Computed values

iron monoboride (Pnma, orthorhombic), (010)-plane biaxial strain: +2% by DFT-LDA -> magnetization M 0.55 μB/atom; vs experiment: unstrained FeB (FeB type, Pnma): saturation moment per atom = 0.56 μB (bulk magnetic measurements)
rock-salt chromium(III) nitride by GGA-PBEsol (remark: not the ground state) -> magnetization M 0.92 μB/atom
Fe2CuNi5 (Pmmm) by RPBE -> magnetization M 1.13 μB/atom
Ag4Mn2O5 (Fddd) by PBE+U -> magnetization M 0.00 μB/atom
vanadium(II) iodide (P-3m1, trigonal) by LDA+U -> magnetization M 1.00 μB/atom
Zn2MnP2O9 (I4cm, tetragonal) by PBE+U -> magnetization M 0.21 μB/atom
α-MnS (Fm-3m) by GGA-PBE (remark: not the ground state) -> magnetization M 2.21 μB/atom
Pb2CuTeO6 (I4/m, tetragonal), (001)-plane biaxial strain: +2% by HSE -> magnetization M 0.10 μB/atom